Computed values

compound & space group & functional & largest component of the Pockels tensor [pm/V] & maximum electro-optic figure of merit n³r [pm/V] & largest electro-optic n³r normalised to the permittivity along the field [pm/V] \\
\hline
YAuSe$_{2}$ (yttrium gold selenide) & Pmn2$_{1}$ & r2SCAN and r2SCAN+rVV10 & 3.03 & 83.7 & 4.00 \\
SrO$_{3}$ (strontium oxide) & Aea2 & r2SCAN meta-GGA & 2.99 & 13.7 & 2.08 \\
Sm$_{3}$GaO$_{6}$ (samarium gallium oxide) & Cmc2$_{1}$ & r2SCAN meta-GGA & 1.98 & 16.1 & 1.19 \\
GaAlSb2 & I-42d & r2SCAN and r2SCAN+rVV10 & 3.46 & 147 & 10.9 \\
InSbSe & Pm & r2SCAN and r2SCAN+rVV10 & 3.70 & 74.2 & 8.85 \\
In$_{2}$SiTe & I-42d & r2SCAN and r2SCAN+rVV10 & 6.30 & 257 & 17.1 \\
K$_{2}$O$_{6}$Si$_{2}$Zn & C222$_{1}$ & r2SCAN meta-GGA & 0.80 & 3.25 & 0.36 \\
CaO$_{6}$TeZn$_{2}$ & R3 & r2SCAN meta-GGA & 2.68 & 19.6 & 1.23 \\
alpha-AgS$_{2}$Sb & C2/c & r2SCAN meta-GGA & 0.00 & 0.00 & 0.00 \\
CaSnO2S & P4mm & r2SCAN meta-GGA & 4.10 & 44.9 & 4.45 \\
3R-Se$_{2}$W & R3m & r2SCAN and r2SCAN+rVV10 & 1.23 & 26.7 & 3.07 \\
Ba$_{3}$N$_{4}$O$_{9}$Si$_{6}$ & P3 & r2SCAN meta-GGA & 0.51 & 2.80 & 0.31 \\
Zn2TeS & Cm & r2SCAN meta-GGA & 3.08 & 54.6 & 5.54 \\
CuZn$_{2}$GaS$_{4}$ (copper zinc gallium sulfide) & I-42m & r2SCAN meta-GGA & 1.72 & 27.1 & 3.01 \\
CdS & P63mc & r2SCAN and r2SCAN+rVV10 & 3.39 & 43.3 & 4.84 \\
Y$_{3}$GaS$_{6}$ (yttrium gallium sulfide) & Cmc2$_{1}$ & r2SCAN meta-GGA & 2.46 & 36.8 & 2.91 \\
Au$_{2}$O$_{10}$Se$_{3}$ & Cmc2$_{1}$ & r2SCAN and r2SCAN+rVV10 & 1.84 & 11.5 & 2.66 \\
Hg$_{2}$P$_{4}$SiSn & I-4 & r2SCAN meta-GGA & 5.98 & 287 & 16.0 \\
Be$_{2}$K$_{2}$O$_{15}$Si$_{6}$ & Cmc2$_{1}$ & r2SCAN meta-GGA & 0.20 & 0.71 & 0.15 \\
CaAsP & C2 & r2SCAN meta-GGA & 1.42 & 62.2 & 3.44 \\
MgZn$_{2}$S$_{3}$ (magnesium zinc sulfide) & Imm2 & r2SCAN meta-GGA & 1.47 & 15.6 & 2.01 \\
h-InO$_{3}$Y & - & r2SCAN meta-GGA & 1.28 & 10.7 & 0.86 \\
As$_{2}$O$_{6}$S & P2$_{1}$2$_{1}$2 & r2SCAN and r2SCAN+rVV10 & 4.03 & 23.5 & 2.89 \\
Ca2InAlO5 & Cmc21 & r2SCAN meta-GGA & 1.77 & 11.6 & 0.83 \\
B$_{3}$F$_{3}$Li$_{2}$O$_{4}$ & P2$_{1}$2$_{1}$2$_{1}$ & r2SCAN meta-GGA & 0.34 & 0.95 & 0.22 \\
BaCaOSb$_{2}$Sr$_{2}$ & I4mm & r2SCAN and r2SCAN+rVV10 & 3.26 & 63.6 & 4.53 \\
O$_{12}$P$_{3}$TaTi & R3c & r2SCAN meta-GGA & 1.20 & 6.98 & 0.63 \\
F$_{6}$GeK$_{2}$ & P6$_{3}$mc & r2SCAN meta-GGA & 0.26 & 0.74 & 0.12 \\
Ag$_{2}$GeS$_{3}$ & Cc & r2SCAN meta-GGA & 7.66 & 159 & 15.4 \\
33R-CSi & R3m & r2SCAN meta-GGA & 0.31 & 5.22 & 0.53 \\
ZrS$_{2}$ (zirconium sulfide) & P6$_{3}$mc & r2SCAN and r2SCAN+rVV10 & 1.57 & 22.8 & 2.99 \\
ZnBeTe$_{2}$ (zinc beryllium telluride) & Pmn2$_{1}$ & r2SCAN and r2SCAN+rVV10 & 1.90 & 38.6 & 4.13 \\